Calculated properties

| Crystal | Symmetry | Case | Theory | Remark | Result |
|---|---|---|---|---|---|
| monoclinic As$_{2}$Fr$_{2}$Ga$_{2}$O | C2/m, #12 | - | HSE06 hybrid DFT | - | calculated E$_{gap}$ 1.54 eV |
| rhombohedral Au | R-3m, #166 | - | vdW-DF3-opt2 | doubtful | total energy with respect to the face-centered cubic phase -0.09 meV per atom |
| monoclinic ordered Zr$_{0.75}$Hf$_{0.25}$Si | Pm, #6 | - | MACE-MPA-0 (machine-learned potential) | - | bulk elastic modulus 149 GPa |
| rhombohedral Al$_{5}$As$_{2}$N$_{2}$P | R3m, #160 | external pressure of 8 GPa | DFT (PBEsol) | without LO-TO splitting | highest Γ-point phonon frequency 721 cm⁻¹ |